Computed values

| compound | system | theory | remark | result |
|---|---|---|---|---|
| thermal ALD of Ni on the (111) surface of Ni with alternating Ni(Me-amd)2 and N2O pulses, precursor first | doses: 10 Pa for 2 s then 100 Pa for 10 s, with 5 s purges, Me-amd: N,N'-dimethylacetamidinate | a mean-field microkinetic model on r²SCAN+rVV10//rev-vdW-DF2 (worse than guessing on published processes) | this model missed its lab check; the model has no sink for the precursor's carbon, so any that stays limits growth; self-limited growth | net Ni growth per cycle (300 °C) 2.7 atoms/nm²; net Ni growth per cycle (400 °C) 4.1 atoms/nm² |
| thermal CpNi(NO)/SiH3CH3 ALD process for Ni2Si on the Ni-terminated (100) face of δ-Ni2Si, with lattice axes chosen so that b < a < c | doses: 10 Pa for 2 s then 100 Pa for 10 s, with 5 s purges | a mean-field microkinetic model on rev-vdW-DF2 (worse than guessing on published processes) | this model missed its lab check; the precursor already loosens a ligand as it lands; the model has no sink for the precursor's carbon, so any that stays limits growth; saturation is unsure, as dense layers rebuild the surface; self-limited growth, off the film's composition, with solid Si3N4 favoured; not yet steady | net Ni growth per cycle (100 °C) 1.4 atoms/nm²; net Si growth per cycle (100 °C) 2.7 atoms/nm² |
| NiSi thermal ALD on Ni/Si-terminated NiSi(111) using Ni(allyl)Cp followed by SiH2Cl2 | doses: 10 Pa for 2 s then 100 Pa for 10 s, with 5 s purges | a mean-field microkinetic model on rev-vdW-DF2 (worse than guessing on published processes) | this model missed its lab check; the model has no sink for the precursor's carbon, so any that stays limits growth; some by-products' volatility is assumed; no growth of NiSi, with solid C favoured; that may be false, as this functional puts deposition too far uphill; not yet steady | net Ni growth per cycle (200 °C) 0.013 atoms/nm²; net Si growth per cycle (200 °C) 0.00 atoms/nm²; net Ni growth per cycle (400 °C) 0.023 atoms/nm²; net Si growth per cycle (400 °C) 0.027 atoms/nm² |